Calculated properties

Formula	Symmetry	Case	Method	Remark	Result
NH2 on Ge(111) whose top Ge atoms each carry one Cl	-	molecularly adsorbed at 0.80 per nm²	r²SCAN+rVV10	distant slab atoms move, so it may depend on the cell's size	surface distortion energy 1.59 eV; deformation energy of the adsorbate 0.02 eV; ΔE_int of the deformed adsorbate and slab -2.58 eV; adsorption energy contribution from nonlocal vdW correlation -0.17 eV; change in zero-point energy upon adsorption 0.21 eV; largest harmonic wavenumber of the adsorbed species 3425 cm⁻¹
wurtzite GaN	P63mc	As on N's site next to Sc on Ga's site, charge +2, spin 1, about Cs symmetry, nucleus: As with 3 Ga at 2.39 to 2.41 Å and 1 Sc at 2.52 Å, part of the defect and with the most spin	HSE06	-	arsenic-75 quadrupolar coupling constant CQ -277 MHz; quadrupolar asymmetry parameter ηQ 0.02; integrated spin magnetization in the atom's Voronoi volume 0.820 electrons; integrated s spin density inside the atomic PAW sphere 0.005 electrons; integrated p spin density inside the atomic PAW sphere 0.499 electrons; d contribution to the site's PAW-sphere spin magnetisation 0.004 electrons
TiSi2	Cmcm	cleavage on the (110) plane, C49 structure, axes a < c < b, cut between atomic planes 0.70 Å apart, with Ti outermost on both sides	r2SCAN	r2SCAN probably overstates the clean faces' magnetism	rigid decohesion energy at an opening of 0.15 Å 0.123 J/m2; rigid decohesion energy at an opening of 0.3 Å 0.424 J/m2; rigid decohesion energy at an opening of 0.45 Å 0.822 J/m2; rigid decohesion energy at an opening of 0.56 Å 1.138 J/m2; rigid decohesion energy at an opening of 0.6 Å 1.254 J/m2; rigid decohesion energy at an opening of 0.8 Å 1.813 J/m2
amorphous In-Ga-Zn oxide (In:Ga:Zn = 1:4:1)	-	In atom (bonded to 5 O; 3.79 Å from the defect) at interstitial H (charge +1; as a hydroxyl; nearest metals Ga at 2.3 Å, Ga at 2.4 Å, Ga at 2.7 Å, Ga at 3.0 Å and Ga at 3.0 Å)	LAK on r²SCAN geometries	such values missed their lab check, which had only other elements; a learned potential made the glass	C_Q (e²qQ/h) of ¹¹⁵In 116 MHz
ZB ZnO containing 16.7% lithium and 16.7% gallium (cation basis)	-	cell and ions relaxed to zero stress, single Zn32Li8Ga8O48 SQS cell	PBEsol	not checked against measurements	lattice constant a 4.510 Å
CoSi	P2_13, cubic	substrate-free layer, 0.76 nm thick, parallel to the (111) plane, Cl-covered top face (3 atoms per nm², ordered), Co termination cut 0.71 Å above the next Si layer, opposite face unlike it, 12 atomic planes	r2SCAN	not checked against measurements; magnetic here, unlike the bulk, perhaps spuriously	adsorption energy per Cl atom relative to ½ Cl2 (negative = bound, no ZPE) -2.10 eV
ferroelectric orthorhombic HfO2	-	Mg-Zr pair (Mg_{Hf}–Zr_{Hf}), most stable configuration of each charge state	r2SCAN	not checked against measurements	defect relaxation volume for q = 0 3.2 Å^3; slope of the defect formation energy versus biaxial strain in the (001) plane (tensile positive) for charge state 0 14 meV/%; strain derivative of the defect formation energy under uniaxial tension along [100], charge state 0 54 meV/%
monoclinic ZrO2	P2_1/c, monoclinic	substitutional Tc impurity at the Zr site (Tc_{Zr}), charge 0, spin 3/2, about C1 symmetry, nucleus: O with 1 Tc at 1.97 Å and 2 Zr at 2.09 to 2.11 Å, 1.97 Å from the atom with the most spin	PBEsol on HSE06 geometries	-	isotropic ¹⁷O hyperfine constant A_iso -0.73 MHz; anisotropic ¹⁷O hyperfine coupling constant b (A∥ = a + 2b) 2.76 MHz; ¹⁷O nuclear quadrupole coupling e²Qq/h -2.75 MHz; integrated spin magnetization in the atom's Voronoi volume 0.091 electrons
Sn-substituted cubic BN (F-43m) ([Sn] = 2.7×10²¹ cm⁻³, 3.12% of B sites)	-	non-SOC calculation, ordered array of neutral impurities, host at its undoped r2SCAN lattice constants	LAK on r²SCAN geometries	the same calculation in HSE06 missed its lab check	calculated energy gap change of the dopant-free host with an equal number of excess electrons in a homogeneous neutralizing background -0.047 eV; m*_opt (undoped host + jellium, same electron concentration) 0.448 m0; unscreened plasma frequency of the undoped host with the same number of electrons in a jellium background 2.86 eV
melt-quenched amorphous InGaZnO4 (quench rate 3 K/ps)	-	O atom (neighbours Ga at 1.82 Å (which has 4 O), Zn at 1.92 Å (4 O), In at 2.10 Å (4 O); 2.59 Å from the defect) at an O vacancy with one H 2.1 Å away (charge -1; as H on metal; the missing O was bonded to 2 In, 1 Ga and 1 Zn; the metals nearest to the vacant site are In at 1.3 Å, In at 2.1 Å, Ga at 2.3 Å, Zn at 2.7 Å and Ga at 3.4 Å)	HSE06 on r²SCAN geometries	such values missed their lab check; a learned potential made the glass; metals trap two of the electrons, and in HSE06 such forms are almost never as stable as charge +1	¹⁷O quadrupolar coupling constant C_Q 4.96 MHz; ηQ 0.47
polar-oriented GaN with SiO2 overlayers	-	N atom (bonded to 1 Si at 1.76 Å and 3 Ga at 1.98 to 2.04 Å; bonded to the added Si; 1.4 Å into the GaN from the interface at the Ga face (0001) of GaN) at a Ga dangling bond (backed by three N) with Si in place of the Ga (charge +1; spin moment 1 μB; 0.9 Å into the GaN from the interface at the Ga face (0001) of GaN) in a stack	PBEsol ΔSCF on HSE06 geometries	atoms' shifts narrowly missed their lab check; one small model of the interface	initial-state term of the N 1s XPS chemical shift, measured from the mean peak position within the GaN layer of the defect-free model 0.49 eV; final-state contribution to the N 1s binding-energy shift relative to the mean line inside defect-free GaN 0.09 eV
CF2C(O)O adsorbate on Ir(100)	-	-	rev-vdW-DF2	-	shortest interfacial O–Ir bond, adsorbate O to surface Ir 2.11 Å; shortest interfacial C–Ir bond, adsorbate C to surface Ir 2.09 Å; longest O–C bond in the adsorbed species 1.32 Å; carbon–carbon bond length in the adsorbate 1.51 Å; intramolecular C–F bond length of the adsorbed species 1.36 Å
aqueous [SbF4(OH)]²⁻	-	distorted square pyramidal, singlet	ωB97M-V/SMD//B3LYP-D4 with no outer waters	-	partial charge on Sb from IAO population analysis 1.64 e; average IAO charge per F ligand -0.76 e; hydroxide ligand IAO charge -0.59 e; most positive H atomic charge (IAO) 0.376 e
B diffusion along the Σ17 (530)[001] symmetric tilt grain boundary in bcc Mo	-	-	RPBE	the same calculation in r2SCAN missed its lab check	interstitial B migration energy along [001] 2.37 eV; interstitial B migration energy along [3-50] 2.44 eV
a-In-Ga-O (cation ratio In:Ga = 1:2)	-	In atom (with a share of the trapped electrons; neighbours O at 2.13, 2.18, 2.23, 2.25 and 2.55 Å; nearest metal In at 2.86 Å; 4.11 Å from the defect) at an O vacancy holding one H (charge -1; as H on metal; the missing O was bonded to 3 Ga; nearest metals Ga at 1.9 Å, Ga at 2.1 Å, Ga at 2.4 Å, Ga at 2.7 Å and Ga at 3.4 Å)	LAK on r²SCAN geometries	such values missed their lab check, which had only other elements; a learned potential made the glass; it may ionize in a larger cell; metals trap two of the electrons, and in HSE06 such forms are almost never as stable as charge +1	C_Q (e²qQ/h) of ¹¹⁵In 320 MHz; ηQ 0.15
non-crystalline La2O3	-	reaction La-O + NH3 → La-NH2 + H-O of one molecule with one La-O bond, representative La–O bond of 2.36 Å, attacked La 6-coordinated by O, leaving O bonded to 4 La at 100°, 120° and 133° to the bond, product state	r²SCAN+rVV10	a learned potential made the glass; other bonds change too; the attacked bond doesn't fully break	leaving-group distance d(La–O_lg) at the attacked La 2.70 Å; d(La–N) between the attacked atom and the N from the molecule 2.67 Å; r(N_mol···H_transferred) 3.01 Å; distance between the leaving-group oxygen and the transferring hydrogen 1.00 Å
fully dehydroxylated α-quartz SiO2(0001) (siloxane-terminated)	-	band of the rock of CH3 bonded to N (mixed with the antisymmetric deformation of CH3 bonded to N; the highest in wavenumber of 4 such; one mode per cell) at the reacting site after the step SiMe3(NMe2) → SiMe3* + NMe2*, 1.4 nm² supercell	PBEsol	not checked against measurements; the product may have lower forms	infrared intensity I⊥ (per cell, field perpendicular to the surface plane) 21 km/mol
Cu	Fm-3m, cubic	Ga solute atom at the (111) surface, surface: unreconstructed (557), step type: A, terrace width: 12.4 Å, step length per Ga: 7.6 Å, substitution site: step-edge Cu	PBEsol	converged only to about 0.04 eV	work-function shift Δφ with respect to the clean surface 0.05 eV
c-In2O3	-	substitutional Hg impurity at the In site (Hg_{In}), In site with O coordination number 6 and average bond distance 2.19 Å, supercell moment 0 μB for charge +1, 1 μB for charge 0	r2SCAN	such energies were too low in their lab check	vertical transition energy for radiative electron capture, initial charge state +1 0.52 eV
Al2O3 (amorphous, bare surface)	-	C atom (in C2H5S; bonded to 2 H, C and S) of reacted EtSH (split into C2H5S (on Al) and H (on O)), coverage = 0.90/nm2	HSE06 ΔSCF on r²SCAN+rVV10 geometries	its lab check passed, but had no case like this; one small patch, and a learned potential made the glass; other products may be lower	C 1s core ionization energy (relative to the vacuum level of the surface with no adsorbate, calibrated using one experimental peak) 290.36 eV
As on Si's site near the interface of SiO2 on Si(001) (model 3)	-	1.6 Å into the amorphous SiO2 from interface 2, at a site bonded to 4 O, Fermi level at the VBM of Si, against grey As and Si	HSE06	one site in one model; not checked against measurements	E_f (q = 0) 5.76 eV; E_f (q = -1) 6.69 eV
(110) face of bare tantalum	-	ordered monolayer of the phosphonic acid C8H19O3P (R-PO(OH)2 → RPO3* + H2, R = octyl), 3.72 molecules per square nanometre, with 2 in the computational cell	rev-vdW-DF2	-	count of tail torsion angles in the gauche state 0 per cell; average number of molecule–surface bonds 4.5 per molecule; mean molecule–substrate oxygen–tantalum bond distance 2.23 Å
one Si atom on free-standing graphene with a single C vacancy whose 3 rim atoms are replaced by N	-	-	r²SCAN+rVV10	barely checked against measurements	BE at the most stable site (vs. gas-phase atom, positive if bound) 6.75 eV; energy relative to an adatom on the pristine sheet, at its deepest site -6.18 eV
reaction 5 MoCl5(g) + 37 SiHCl3(g) → Mo5Si3(s) + 34 SiCl4(g) + 37/2 H2(g)	-	-	CCSD(T) with measured sublimation enthalpies and rev-vdW-DF2's formation energy of the solid	-	enthalpy of reaction at 298 K -27.10 eV
monoclinic (P21/c) HfO2 with Y on 12.5% of the cation sites and W on 6.25% of the cation sites	-	stress-free, one quasi-random Hf26Y4W2O64 cell	r2SCAN	-	one third of the trace of the static dielectric tensor at fixed strain 19.1; ε_min^S (static, smallest principal value) 15.3; intermediate principal component of the static permittivity tensor (clamped) 20.1; largest principal static dielectric constant at fixed strain 22.0
the aqueous cleavage of the Ti-O bond of Ti(OH)3-OTi(OH)3 (a cluster model of TiO2) by NH2OH (by its O)	-	3 further explicit waters, etchant at 1 mol/L, a path on which the metal first binds the new group	B3LYP-D4/C-PCM	this method missed its lab check; the metal has fewer neighbors than in many solids, so may react far more easily than its film; the metal may hold too few waters; ωB97M-V's barriers on metals are below measured ones; forms with a further bridge, which can be much lower, were left out	rise in G at 25 °C evaluated between the same two points as the ωB97M-V barrier 35.6 kJ/mol
V2N	P-31m	interstitial Ta	optB86b-vdW on r²SCAN geometries	not checked against measurements; it pushes an atom of V off its site	solution energy of Ta relative to bulk Ta 5.36 eV
β-Si3N4(0001) slab capped with 6.0 NH2/nm² and 6.0 NH/nm²	-	etch step (*N)2(*NH)SiCl + HF(g) → (*N)2SiClF···*NH2 (HF adding across the Si-N back bond (to *NH)), 1.50 nm² supercell	HSE06-D3(BJ)//r²SCAN+rVV10 with a ωB97M-V cluster correction	not checked against measurements	ΔE_ads prior to reaction (< 0 when bound) -0.77 eV
zircon (ZrSiO4)	-	P-vacancy pair (P_{Si}–Vac_{Si}), q = -3	r2SCAN	such values missed their lab check	O 1s binding energy shift from the defect-free crystal in the initial-state approximation, for one atom 4.2 Å from the defect centre (lower value of 2 site types at this distance) -0.90 eV; O 1s BE(defective) − BE(pristine), initial state only, single atom, higher-valued of 2 kinds of site at 4.2 Å from the defect centre -0.54 eV; initial-state ΔBE(O 1s) vs. defect-free crystal (single atom at r = 4.3 Å from defect center) -0.50 eV
Al3Ni2	P-3m1, trigonal	S bound to the Ni vacancy	r2SCAN	not checked against measurements; the lowest interstitial has a host atom off its site, which may take a high barrier to reach; in the undisturbed crystal it would dissolve less, bind to vacancies more strongly and perhaps move faster	log₁₀(N_vac/N_host) for a trapped S fraction of 0.5 at T = 100 °C -18.9; log₁₀(N_vac/N_host) for a trapped S fraction of 0.5 at T = 400 °C -10.4; log₁₀(N_vac/N_host) for a trapped S fraction of 0.5 at T = 800 °C -6.4
clean Ta-terminated θ-TaN(0001)	-	ordered monolayer of the carboxylic acid C11H5F17O2 (R-COOH → RCOO* + ½ H2, R = 1H,1H,2H,2H-perfluorodecyl), 3.84 molecules per square nanometre, with 2 in the computational cell	rev-vdW-DF2	a carboxylate has bent over, and binds through its carbon too	count of tail torsion angles in the gauche state 2 per cell; average number of molecule–surface bonds 9 per molecule; mean molecule–substrate oxygen–tantalum bond distance 2.28 Å; mean molecule–substrate carbon–tantalum bond distance 2.47 Å
the reaction AlH3(N(CH3)3)* → AlH2(N(CH3)3)* + H* on Al-terminated Al3Ti(110) precovered with 6.4 I per nm²	-	1.4 nm² cell	harmonic transition-state theory on optB88-vdW//rev-vdW-DF2	the same calculation in rev-vdW-DF2 missed its lab check on clean surfaces' barriers; an adsorbed state may be short-lived; the layer has a lower arrangement that the search missed; may be too fast, as any rise to the separated fragments isn't counted	base-10 logarithm of the forward reaction rate constant in s⁻¹ at 200 °C 11.7; base-10 logarithm of the forward reaction rate constant in s⁻¹ at 300 °C 12.0; base-10 logarithm of the forward reaction rate constant in s⁻¹ at 400 °C 12.2